Simulation summary

At the r2SCAN level, a neutral missing O atom (v_O) (next to 1 Co and 2 Mn) in a sheet of CoMn2O6 (supercell of 27 atoms) (remark: not the ground state) shows a calculated widest gap near the Fermi level of 0.306 eV and a calculated gap between filled and empty levels of 0.306 eV.